Crystal; Space group; System; Method; Remark; Enthalpy of formation [eV per atom]
ordered Hf₀.₅Zr₀.₅O₂; Pmmm; -; DFT (PBEsol); -; -3.56
ordered Ga₀.₂Al₀.₈As₀.₂P₀.₈; I4̄; -; SevenNet-l3i5+D3(BJ) (machine-learned potential); -; -0.53
ordered InP₀.₅Sb₀.₅; R3̄m; -; MACE-MPA-0 (machine-learned potential); -; 0.02
Ga2NP; P3m1; -; r²SCAN+D4; -; -0.32
Al₃Ga₃As₂P₄; Cm; -; DFT (PBE); doubtful: it includes the strain energy of another functional's geometry; -0.48
VSn2PtS8; P2; sheet, 1 layer; MACE-MPA-0 (machine-learned potential); doubtful: it includes the strain energy of another functional's geometry; -0.44
CrPAs; C2/m; -; DFT (PBE); doubtful: it includes the strain energy of another functional's geometry; -0.26
ordered InSe₀.₅S₀.₅; P6₃mc; -; DFT-LDA; doubtful: it includes the strain energy of another functional's geometry; -0.55
ZrTi2N3; P-3m1; -; DFT (PBEsol); -; -1.88
intermetallic BeTa₃Ga; Cmmm; -; DFT (PBE); doubtful: it includes the strain energy of another functional's geometry; -0.22
Ge₂Si₂N₄SO; Cm; -; MACE-MPA-0 (machine-learned potential); -; -0.89
ordered Ba₀.₅Sr₀.₅Hf₀.₅Ti₀.₅O₃; Pmmm; -; SevenNet-0 (machine-learned potential); -; -3.27